r2SCAN and HSE06 predicts that BaCu₂V₂O₈ (space group I4̄2d) has a static dielectric constant κ of 12.1.
r2SCAN and HSE06 predicts that Gd₄B₄O₁₁F₂ (space group C2/c) has a static dielectric constant κ of 16.3.